DFT results

Q: What does PET-MAD-S 1.6 (machine-learned potential) give for orthorhombic Rb2Ag2ZrSe4 in C222?
A: The E_f is -1.15 eV per atom.

Q: What does DFT-PBEsol give for Ba2SrSn2O7 in I4/mmm?
A: The E_f is -2.42 eV per atom.

Task: estimate the SCAN+rVV10 result for monoclinic Rb2PdHg2Cl8 in C2/m (remark: doubtful: it includes the strain energy of another functional's geometry).
Answer: E_f -1.26 eV per atom

Task: estimate the DFT-r2SCAN result for monoclinic Ag6AsPS8 in Pm.
Answer: E_f -0.22 eV per atom

Task: estimate the DFT-r2SCAN result for hexagonal KGeBi in P63mc.
Answer: E_f -0.24 eV per atom

Q: What does DFT-r2SCAN give for orthorhombic Ti5Pb in Cmmm?
A: The E_f is -0.09 eV per atom.

Task: estimate the DFT-PBEsol result for HfTi3Bi2P2 in P3m1.
Answer: E_f -0.85 eV per atom

Task: estimate the PBEsol+SOC result for tetragonal SrRu2Ge2 in I4/mmm (remark: doubtful: it includes the strain energy of another functional's geometry).
Answer: E_f -0.48 eV per atom

Task: estimate the DFT-r2SCAN result for rhombohedral La2AlTe in R-3m.
Answer: E_f -1.00 eV per atom

Task: estimate the WC result for tetragonal Au2HgSiSe4 in I-42m.
Answer: E_f -0.02 eV per atom

Task: estimate the DFT (LDA) result for tetragonal Ti2CoCu in P4/mmm (remark: doubtful: it includes the strain energy of another functional's geometry).
Answer: E_f -0.19 eV per atom

Task: estimate the rev-vdW-DF2 result for monoclinic ordered W0.25Mo0.75S0.25Se1.75 in Pm.
Answer: E_f -0.70 eV per atom

Task: estimate the DFT-r2SCAN result for trigonal TaMo2Si2C5 in P3m1.
Answer: E_f 0.17 eV per atom

Q: What does DFT-HSE06 give for rhombohedral CdSrPBr in R3m?
A: The E_f is -1.19 eV per atom.

Q: What does DFT-PBEsol give for orthorhombic TiIr2B4 in Immm?
A: The E_f is -0.54 eV per atom.

Task: estimate the PET-MAD-S 1.6 (machine-learned potential) result for orthorhombic VWB4 in Pmmm.
Answer: E_f -0.45 eV per atom

Q: What does DFT-r2SCAN give for triclinic Cd2Zn4Se3S3 in P1?
A: The E_f is -0.85 eV per atom.

Q: What does DFT-r2SCAN give for trigonal AuSnSb in P3m1?
A: The E_f is -0.05 eV per atom.

Q: What does vdW-DF3-opt1 give for trigonal Li2TeCl6 in P-31c?
A: The E_f is -1.34 eV per atom.

Task: estimate the DFT-r2SCAN result for rhombohedral Sr2PtZn in R3m.
Answer: E_f -0.65 eV per atom

Q: What does MACE-MPA-0 (machine-learned potential) give for tetragonal Au5Pd2Zn in I4/mmm?
A: The E_f is -0.13 eV per atom.

Q: What does optB88-vdW give for Ca2N in R-3m (remark: doubtful: it includes the strain energy of another functional's geometry)?
A: The E_f is -0.94 eV per atom.

Q: What does DFT-PBEsol give for monoclinic Pd3Au2In2 in C2/m?
A: The E_f is -0.39 eV per atom.

Task: estimate the DFT-r2SCAN result for tetragonal IrRuNi4Al6 in I4mm.
Answer: E_f -0.75 eV per atom

Q: What does r2SCAN+SOC give for tetragonal Ca5In4Sn in P4/mmm (remark: doubtful: it includes the strain energy of another functional's geometry)?
A: The E_f is -0.59 eV per atom.

Q: What does DFT-PBEsol give for cubic CuZr in Pm-3m?
A: The E_f is -0.11 eV per atom.

Q: What does DFT (LDA) give for monoclinic ordered Ta0.5Nb0.5S2 in P2/m?
A: The E_f is -1.21 eV per atom.

Task: estimate the PET-MAD-S 1.6 (machine-learned potential) result for triclinic ScAg2GaS4 in P1.
Answer: E_f -0.98 eV per atom

Q: What does MS1 give for monoclinic In3BP2Sb2 in Pm (remark: doubtful: it includes the strain energy of another functional's geometry)?
A: The E_f is 0.08 eV per atom.

Task: estimate the DFT-PBEsol result for A15 Ta3Sb.
Answer: E_f -0.16 eV per atom

Task: estimate the MS-PBEl result for MgTiAu4 in Cmmm.
Answer: E_f -0.59 eV per atom

Task: estimate the rVV10 result for C34H24Se2 in C2/c.
Answer: E_f -0.03 eV per atom